Calculated properties

When Cr3Mg4Mn4Mo4W in P-43m is calculated with TM (remark: doubtful), the calculated energy gap is 0.0 eV.
When In5PdY3 in P-62m (uniaxially strained by +0.75% along [1-100]) is calculated with DFT (PBEsol), the cell volume per atom is 23 Å3/atom.
We ran HSE06 hybrid DFT on Sr2HfSe4 in I4/mmm (on the lattice of Ba2HfSe4) and found that its calculated energy gap is 1.1 eV.
We ran DFT (PBEsol) on BiCo2O8Sb in Immm and found that its ρ is 7.446 g/cm3, its mean NN distance is 1.917 angstrom, its length of lattice vector a is 6.279 angstrom, its unit-cell edge length b is 6.395 angstrom, its lattice parameter c is 6.406 angstrom and its Co-site bond length averaged over the 6 nearest neighbours is 1.912 angstrom.
We ran r2SCAN meta-GGA on Al5CuFeLa in Imm2 (+6.75% shear deformation between [001] and [010]) and found that its mean NN distance is 2.482 angstrom, its shortest bond length from La to its first coordination sphere is 3.228 angstrom and its d_max from La to its first coordination shell is 3.684 angstrom.
We ran r2SCAN meta-GGA on BiCsGeI6 in P312 and found that its electron effective mass is 0.65 m_e.
When Pt2ZnPb2 in P-3m1 is calculated with TM, the heat of formation is -0.2 eV atom⁻¹.
We ran r2SCAN meta-GGA on Nb4Ag in I4/m and found that its ρ is 8.807 g/cm3, its mean NN distance is 2.823 angstrom, its length of lattice vector a is 7.268 angstrom, its lattice parameter c is 3.423 angstrom and its Nb-site bond length averaged over the 14 nearest neighbours is 3.051 angstrom.
When an isolated sheet of BiInSnTe4 (uniaxial strain of +1% parallel to the shortest primitive vector) is calculated with DFT (PBEsol), the strain energy is 0.263 meV per atom and the uniaxial stress (tension positive) is 0.505 N/m.
When Mn2Co2Pd2GaAl in P-4m2 is calculated with PET-OMat-S (machine-learned potential), the cell volume per atom is 13 Å3/atom.
When CsCuRb4Sb2 in R-3m is calculated with HSE06 hybrid DFT, the calculated energy gap is 1.3 eV.
When AlNaSe2 in P-3m1 is calculated with DFT-LDA, the Debye temperature (elastic) is 339.2 K.
We ran DFT (PBEsol) on CaSb4 in P21/c and found that its Debye temperature (elastic) is 131.6 K.
We ran PET-OMAD-S (machine-learned potential) on Hg3STe4Zn2 in R3m and found that its heat of formation is -0.2 eV atom⁻¹.
When Al2AsBN2 in P3m1 is calculated with r²SCAN-L, the heat of formation is -0.7 eV atom⁻¹.
We ran WC on MgO3Zr in P4mm and found that its calculated energy gap is 2.3 eV.
When HfO8Si2Zr in P-42m is calculated with SevenNet-l3i5 (machine-learned potential), the heat of formation is -2.6 eV atom⁻¹.
We ran r²SCAN+rVV10 on Pd2CoIn in P4/mmm and found that its heat of formation is -0.3 eV atom⁻¹.
When Sc5In3 in P63/mcm is calculated with MACE-MPA-0 (machine-learned potential), the minimum optical phonon frequency ω_min at the Γ point (imaginary modes negative) is 13.79 cm-1.
We ran DFT (PBEsol) on Ni3Sn in Pm-3m (with the lattice vectors of Ni3Fe) and found that its elastic constant C44 is 201.8 GPa, its maximum local spin moment is 0.000 μB, its νH is 0.328, its polycrystalline longitudinal sound velocity is 7.151 km s⁻¹, its transverse elastic wave velocity in the polycrystal is 3.622 km s⁻¹ and its Debye temperature (elastic) is 550.3 K.
When Hf3In3Ti2 in Immm is calculated with DFT (PBEsol), the cell volume per atom is 20 Å3/atom.
When Ga2SeTi6 in Fm-3m is calculated with HSE06 hybrid DFT, the compression modulus is 116 GPa.
We ran MACE-MPA-0 (machine-learned potential) on Al2InSb3 in Imm2 (+0.75% shear deformation between [010] and [100]) (remark: without LO-TO splitting) and found that its top zone-centre optical mode is 286 cm-1.
We ran HSE06 hybrid DFT on Cd2ZnWO6 in P21/c (+4.5% shear strain between [001] and [010]) and found that its calculated minimum direct energy gap is 3.983 eV, its strain energy is 4.502 meV per atom and its σ_shear is 2.749 GPa.